First-principles data

With r2SCAN+rVV10, we obtain for Ca2MgCu2 (P4/mbm) a theoretical bandgap of 0.00 eV. Calculations on Rb₂USi₄O₁₂ (No. 2) with hybrid DFT (HSE06) yield a theoretical bandgap of 4.84 eV. With hybrid DFT (HSE06), we obtain for K₂Pb₂O₃ (No. 199) a theoretical bandgap of 2.25 eV. Calculations on Er₂HfS₅ (No. 62) with hybrid DFT (HSE06) (remark: 4f levels left out) yield a theoretical bandgap of 2.08 eV. Calculations on CoIr₃ (No. 194) with DFT (r2SCAN) yield a theoretical bandgap of 0.00 eV. Calculations on CaB₂N₂H₁₀ (calcium amidoborane) (No. 5) with hybrid DFT (HSE06) yield a theoretical bandgap of 5.18 eV. Calculations on Tl2HfS3 (P21/m) with hybrid DFT (HSE06) yield a theoretical bandgap of 1.65 eV. Calculations on MgAlON (No. 160) with hybrid DFT (HSE06) yield a theoretical bandgap of 4.52 eV. With DD-r2SCANH with spin-orbit coupling, we obtain for Sr2OsH6 (Fm-3m) a theoretical bandgap of 4.39 eV. With rev-vdW-DF2, we obtain for Y₈C₃O (No. 166) a theoretical bandgap of 0.00 eV. Calculations on ZrS₃ (zirconium trisulfide) (No. 11) with an optimally tuned hybrid with spin-orbit coupling yield a theoretical bandgap of 2.21 eV. As measured, ZrS3 (P21/m) has an optical gap of 2.08 eV (ZrSe3 type, single crystal, indirect exciton gap, E perpendicular to b, optical absorption). Calculations on Cu₄HfTe₄ (No. 160) with hybrid DFT (HSE06) yield a theoretical bandgap of 0.13 eV. Calculations on MgPbP2 (I-42d) with DD-RSH-CAM with spin-orbit coupling yield a theoretical bandgap of 1.15 eV. Calculations on Ta₄Nb₈O₂₈ClF₃ (No. 65) with hybrid DFT (HSE06) yield a theoretical bandgap of 3.30 eV. Calculations on kesterite Ag₂ZnGeS₄ (No. 82) with hybrid DFT (HSE06) yield a theoretical bandgap of 2.19 eV. When Ag2ZnGeS4 (tetragonal, I-42m) is measured, the band gap is 2.5 eV. Calculations on BaPbGeO₄ (No. 19) with hybrid DFT (HSE06) yield a theoretical bandgap of 4.77 eV. Calculations on Cu₂Al₂Se₃S (No. 5) with hybrid DFT (HSE06) yield a theoretical bandgap of 2.47 eV. With r2SCANh, we obtain for Y₁₈Cu₆ZrSi₅S₄₂ (No. 146) a theoretical bandgap of 2.77 eV. With hybrid DFT (HSE06), we obtain for chalcopyrite cadmium silicon arsenide (No. 122) a theoretical bandgap of 1.52 eV. When it is measured, the band gap is 1.6 eV (chalcopyrite, 298 K). Calculations on Ca₇Ag₁₆CuSe₁₆ (No. 8) with r2SCANh yield a theoretical bandgap of 0.00 eV. Calculations on PbMg₁₅W₈O₄₀ (No. 8) with r2SCANh yield a theoretical bandgap of 2.67 eV. With hybrid DFT (HSE06), we obtain for MgZn₂Se₃ (No. 9) a theoretical bandgap of 2.79 eV. Calculations on Ag₂MgGeTe₄ (No. 82) with DFT (r2SCAN) yield a theoretical bandgap of 0.65 eV. With r2SCAN+U, we obtain for Y₅W₂O₁₂ (No. 12) a theoretical bandgap of 1.26 eV. With r2SCAN+U, we obtain for Mo₄O₁₁ (No. 7) a theoretical bandgap of 0.68 eV. With DFT (r2SCAN), we obtain for MgZnSe2 (Pmn21) a theoretical bandgap of 2.49 eV. With HSEsol, we obtain for alpha-RbN3 (I4/mcm) a theoretical bandgap of 5.55 eV. Calculations on BaGeO₃ (barium germanate) (No. 14) with DFT (r2SCAN) yield a theoretical bandgap of 4.17 eV. With DFT (r2SCAN), we obtain for Cu2BeSiTe4 (I-42m) a theoretical bandgap of 0.32 eV. Calculations on AuSc7In8F48 (R-3) with PBE0 yield a theoretical bandgap of 3.90 eV. With HSE06 with spin-orbit coupling, we obtain for Cd2GeAs4 (Pnma) a theoretical bandgap of 0.66 eV. Calculations on Th2Ge (I4/mcm) with DFT (r2SCAN) yield a theoretical bandgap of 0.00 eV.